Simulation summary

* GaN (P63mc) with Zr on 2.78% of the Ga sites (1.2×10²¹ cm⁻³), periodic array of neutral dopants, at the undoped r2SCAN lattice, no spin-orbit coupling: TASK on r2SCAN geometries (remark: not checked against measurements) Zr d second-lowest conduction-band level, mean energy relative to the valence band maximum 5.31 eV, lower edge of the second-lowest Zr d resonance in the conduction band relative to the valence band maximum 5.04 eV, top of the second-lowest Zr d level in the conduction band above the valence band edge 5.64 eV, filling of the second-lowest zirconium d level in the conduction band 0.0 %, percentage of the second-lowest Zr d level in the conduction band residing on the Zr atom 37 %
* amorphous Ga-Zn oxide (Ga:Zn = 1:1), O atom (bonded to 2 Ga and 2 Zn at 1.87 to 2.10 Å), defect-free, quenched sample 8: LAK on r2SCAN geometries (remark: such values missed their lab check; a learned potential made the glass) C_Q(¹⁷O) -1.78 MHz
* indium zinc oxide (amorphous, 2 In per 1 Zn), In atom (bonded to 4 O and 1 H; to 5 O without the defect; 1.91 Å from the defect) at interstitial H (charge -1; as H on metal; nearest metals In at 1.8 Å, In at 1.9 Å, In at 3.0 Å, In at 3.4 Å and Zn at 3.7 Å): HSE06 on r2SCAN geometries (remark: such values missed their lab check, which had only other elements; a learned potential made the glass; usually not the lowest form at this charge; includes a lasting rearrangement of the glass) ¹¹⁵In NQCC (C_Q) 103 MHz
* TDMAZ adsorbate on the otherwise clean Cu(100) surface, molecular adsorption, coverage 0.99 nm⁻²: r2SCAN+rVV10 E_def(surface) 0.26 eV, adsorbate preparation energy 1.02 eV, E_int between the deformed adsorbate and surface -3.61 eV, nonlocal vdW term of the adsorption energy -1.16 eV